LiMnSb (P4/nmm, #129) by GGA-PBE -> formation energy per atom -0.29 eV per atom
Mn4Co2ZnGa (C2) by r²SCAN -> formation energy per atom -0.11 eV per atom
Bi2O3 (bismuth(III) oxide) (Pnma, #62) by GGA-PBE -> formation energy per atom -1.14 eV per atom; vs expt.: Bi2O3 (P21/c): formation enthalpy = -135.5 kcal/mol, or -1.175 eV/atom
Co9H (P63mc) by r²SCAN -> formation energy per atom 0.04 eV per atom
CaAuGa3 (I4mm, #107) by r²SCAN -> formation energy per atom -0.56 eV per atom
Sr2CoFeO6 (R-3m, #166) by r²SCAN -> formation energy per atom -2.16 eV per atom
Mg13TlPb5 (P3m1, #156) by GGA-PBEsol -> formation energy per atom -0.06 eV per atom
CaNi6 (I4/mmm, #139) by r²SCAN -> formation energy per atom 0.04 eV per atom
Ti2Pt2BeSi (Pmc21, #26), no spin by r2SCAN+rVV10 -> formation energy per atom -0.93 eV per atom
KBaPtF7 (P1, #1) by r²SCAN -> formation energy per atom -2.69 eV per atom
Pa2OsAs (R-3m, #166) by GGA-PBEsol -> formation energy per atom -0.59 eV per atom
RbBeAs (P21/m, #11) by r2SCAN+rVV10 -> formation energy per atom -0.52 eV per atom